formula; case; method; remark; activation barrier (from the adsorbed state) [eV]; transition-state energy (relative to the separated reactants) [eV]; overall barrier (largest rise from any state to a later one, desorption included) [eV]
hydroxylated α-quartz SiO2(0001) surface with a geminal silanol density of 9.7 OH/nm²; etch step (*O)2Si(OH)2 + HF(g) + NH3(g) → (*O)2SiF(OH) + H2O(g) + NH3(g) (HF replacing OH, with NH3 as the proton's relay), 1.44 nm² surface cell; HSE06-D3(BJ)//r2SCAN+rVV10; "r2SCAN+rVV10 missed its lab check on barriers; a barrierless path may exist; a higher saddle may lie on the way; the saddle covers only a later part of the step; the saddle may be that of another motion"; 0.89; -0.44; 1.26